DFT results

* Pt2TiSiS6 in C2/m: r²SCAN+rVV10 magnetization M 0.00 Bohr magnetons per atom
* CuMgNiO3 in Cm, start: HSE06: spin-polarised G0W0 from HSE06 energy of the lowest unoccupied d state relative to the CBM (G0W0 on HSE06) 0.00 eV
* LiFe2Pd3Al6 in P4mm: r2SCAN meta-GGA heat of formation -0.59 eV/atom
* Zn3CoO4 in P3m1, double counting: following, kelvin: 600: r²SCAN+DMFT at 600 K, paramagnetic paramagnetic DMFT band gap 2.6 eV, largest long-lived local moment of the paramagnet along a single axis from dynamical mean-field theory 2.85 Bohr magnetons, maximum instantaneous local moment along a single axis (DMFT) 2.87 Bohr magnetons